[DFT-r2SCAN] Ti2GaAl (space group P4/mmm), slab: large (remark: −0.15 eV on another face): r²SCAN adsorption energy difference ΔE_Cl − ΔE_OH = -0.44 eV